hexagonal YPd3AuB (P6/mmm, no. 191) by DFT-r2SCAN => field gradient Vzz (Pd) -8.06 ×10²¹ V/m², field gradient's asymmetry (Pd) 0.78, quadrupole coupling size (Pd) 129 MHz, highest NQR line (Pd) 35.3 MHz, field gradient Vzz (B) -0.47 ×10²¹ V/m², field gradient's asymmetry (B) 0.00
tetragonal YCu2Al2 (I4/mmm, no. 139) by DFT-r2SCAN => field gradient Vzz (Al) -0.85 ×10²¹ V/m², field gradient's asymmetry (Al) 0.00, quadrupole coupling size (Al) 3.00 MHz, highest NQR line (Al) 0.901 MHz
hexagonal TbHSe (P-6m2, no. 187) by DFT-r2SCAN => field gradient Vzz (H) -0.48 ×10²¹ V/m², field gradient's asymmetry (H) 0.00, quadrupole coupling size (H) 0.033 MHz, highest NQR line (H) 0.025 MHz, field gradient Vzz (Se) 4.46 ×10²¹ V/m², field gradient's asymmetry (Se) 0.00
orthorhombic Ba4In3Ge (Pmm2, no. 25) by DFT-r2SCAN => field gradient Vzz (Ge) -8.40 ×10²¹ V/m², field gradient's asymmetry (Ge) 0.91, quadrupole coupling size (Ge) 39.8 MHz, highest NQR line (Ge) 6.18 MHz
V8WMo4 (Cm) by DFT-r2SCAN => field gradient Vzz (W) -2.53 ×10²¹ V/m², field gradient's asymmetry (W) 0.55
monoclinic C16H16BrF3O2 (P21, no. 4) by r2SCAN+rVV10 => field gradient Vzz (Br) 73.8 ×10²¹ V/m², field gradient's asymmetry (Br) 0.13, quadrupole coupling size (Br) 551 MHz, highest NQR line (Br) 276 MHz
tetragonal La2MgRh3P4 (P-4m2, no. 115) by DFT-r2SCAN => field gradient Vzz (La) 1.55 ×10²¹ V/m², field gradient's asymmetry (La) 0.77, quadrupole coupling size (La) 7.73 MHz, highest NQR line (La) 1.55 MHz, field gradient Vzz (Mg) 0.15 ×10²¹ V/m², field gradient's asymmetry (Mg) 0.00
Mg6AgIn3 (P21/m) by DFT-r2SCAN => field gradient Vzz (Ag) 1.30 ×10²¹ V/m², field gradient's asymmetry (Ag) 0.94
tetragonal WNi12In3 (P4/mmm, no. 123) by DFT-r2SCAN => field gradient Vzz (W) 3.83 ×10²¹ V/m², field gradient's asymmetry (W) 0.00
monoclinic CaPt3Al6 (P21/m, no. 11) by DFT-r2SCAN => field gradient Vzz (Ca) -1.20 ×10²¹ V/m², field gradient's asymmetry (Ca) 0.84, quadrupole coupling size (Ca) 1.18 MHz, highest NQR line (Ca) 0.235 MHz
orthorhombic KAg2ZnF5 (Immm, no. 71) by DFT-r2SCAN => field gradient Vzz (K) 1.48 ×10²¹ V/m², field gradient's asymmetry (K) 0.54, quadrupole coupling size (K) 2.15 MHz, highest NQR line (K) 1.13 MHz, field gradient Vzz (Ag) 4.64 ×10²¹ V/m², field gradient's asymmetry (Ag) 0.95
orthorhombic Y5Ir2Ag2 (Cmce, no. 64) by DFT-r2SCAN => field gradient Vzz (Ag) -4.54 ×10²¹ V/m², field gradient's asymmetry (Ag) 0.58
dolomite calcium magnesium dicarbonate (R-3, no. 148) by DFT-r2SCAN => field gradient Vzz (Ca) -1.66 ×10²¹ V/m², field gradient's asymmetry (Ca) 0.00, quadrupole coupling size (Ca) 1.63 MHz, highest NQR line (Ca) 0.350 MHz, field gradient Vzz (Mg) -0.189 ×10²¹ V/m², field gradient's asymmetry (Mg) 0.00
cubic Hf3PSe3 (I4132, no. 214) by DFT-r2SCAN => field gradient Vzz (Se) 8.92 ×10²¹ V/m², field gradient's asymmetry (Se) 0.01
PdAuGa4 (P4/mmm) by DFT-r2SCAN => field gradient Vzz (Pd) 0.27 ×10²¹ V/m², field gradient's asymmetry (Pd) 0.00, quadrupole coupling size (Pd) 4.28 MHz, highest NQR line (Pd) 1.28 MHz, field gradient Vzz (Ga) -2.13 ×10²¹ V/m², field gradient's asymmetry (Ga) 0.95
YMn4B4 (P2/c) by DFT-r2SCAN => field gradient Vzz (Y) 14.9 ×10²¹ V/m², field gradient's asymmetry (Y) 0.33
orthorhombic K2LiMnCl5 (Cmc21, no. 36) by r2SCAN+U+rVV10 => field gradient Vzz (Li) 0.098 ×10²¹ V/m², field gradient's asymmetry (Li) 0.89, quadrupole coupling size (Li) 0.094 MHz, highest NQR line (Li) 0.053 MHz, field gradient Vzz (Mn) -1.56 ×10²¹ V/m², field gradient's asymmetry (Mn) 0.73
tetragonal ScRuZn2 (I4/mmm, no. 139) by DFT-r2SCAN => field gradient Vzz (Sc) 4.02 ×10²¹ V/m², field gradient's asymmetry (Sc) 0.00, quadrupole coupling size (Sc) 21.4 MHz, highest NQR line (Sc) 4.58 MHz, field gradient Vzz (Ru) -10.3 ×10²¹ V/m², field gradient's asymmetry (Ru) 0.00
CaAlPaO5 (C2/c) by DFT-r2SCAN => field gradient Vzz (Ca) 7.05 ×10²¹ V/m², field gradient's asymmetry (Ca) 0.35, quadrupole coupling size (Ca) 6.96 MHz, highest NQR line (Ca) 1.47 MHz, field gradient Vzz (Al) -1.23 ×10²¹ V/m², field gradient's asymmetry (Al) 0.81
triclinic C19H12ClN5O2S (P-1, no. 2) by r2SCAN+rVV10 => field gradient Vzz (S) 15.8 ×10²¹ V/m², field gradient's asymmetry (S) 0.61, quadrupole coupling size (S) 26.5 MHz, highest NQR line (S) 14.1 MHz, field gradient Vzz (Cl) 34.8 ×10²¹ V/m², field gradient's asymmetry (Cl) 0.08
Ca2CrRhO6 (P21/c) by r2SCAN+U => field gradient Vzz (Ca) -2.16 ×10²¹ V/m², field gradient's asymmetry (Ca) 0.50, quadrupole coupling size (Ca) 2.14 MHz, highest NQR line (Ca) 0.446 MHz, field gradient Vzz (Cr) 3.21 ×10²¹ V/m², field gradient's asymmetry (Cr) 0.54
C6H10S (C2/c) by r2SCAN+rVV10 => field gradient Vzz (S) -25.8 ×10²¹ V/m², field gradient's asymmetry (S) 0.60, quadrupole coupling size (S) 43.4 MHz, highest NQR line (S) 22.9 MHz
monoclinic FePaOsO6 (C2/c, no. 15) by r2SCAN+U => field gradient Vzz (Fe) 17.2 ×10²¹ V/m², field gradient's asymmetry (Fe) 0.17
monoclinic Ca2In3Ga2 (C2/m, no. 12) by DFT-r2SCAN => field gradient Vzz (Ca) 0.82 ×10²¹ V/m², field gradient's asymmetry (Ca) 0.65, quadrupole coupling size (Ca) 0.806 MHz, highest NQR line (Ca) 0.165 MHz, field gradient Vzz (Ga) 3.68 ×10²¹ V/m², field gradient's asymmetry (Ga) 0.32